DFT results

According to PBEsol+D3, Al<sub>2</sub>SeSCl<sub>2</sub> (Pm) (remark: doubtful: it includes the strain energy of another functional's geometry) has an alloy formation enthalpy from the P3m1 parent compounds AlSCl and AlSeCl of 2.592 meV/atom. At the BLYP level, the (100) surface of Fe2Ni (Pnma) (10.0 Å film) shows a theoretical electronic band gap of 0.00 eV.